{"formula": "atomic chlorine on the bare Mo(110) surface", "case": "adsorbate surface density 0.89 × 10¹⁸ m⁻²", "xc": "r²SCAN+rVV10", "shortest Cl-Mo bond length between adsorbate and surface [Å]": 2.50}